Calculated properties

Compound & Space group & System & Method & Remark & Estimated mean separation of thermally excited kinks (25 °C, independent-kink approximation) [nm] & Estimated mean separation of thermally excited kinks (200 °C, independent-kink approximation) [nm] \\
\hline
elemental silver & Fm-3m, no. 225 & step kink (step edge ∥ [011]) on the (100) surface, non-reconstructed (29 -5 3) vicinal model, 11.5 Å between kinks, 10.4 Å terraces & RPBE on rescaled PBEsol geometries & the same calculation in r2SCAN+rVV10 missed its lab check; not converged with the slab's thickness or the k-mesh & 6.1 & 1.8 \\
Cu & Fm-3m & kink in the B step (close-packed, with a triangular microfacet) on the (111) surface, unreconstructed, from the vicinal (17 19 9) surface with kinks 11.4 Å apart and terraces 7.3 Å wide & LDA on rescaled PBEsol geometries & the same calculation in r2SCAN+rVV10 missed its lab check; not converged with the slab's thickness or the k-mesh & 77 & 7.4 \\